Calculated properties

We ran PBEsol on HfTiNbVO8 [Cm, No. 8] and found that its average distance between V and its 5 nearest neighbours is 1.988 Å and its average distance between Nb and its 5 nearest neighbours is 1.971 Å.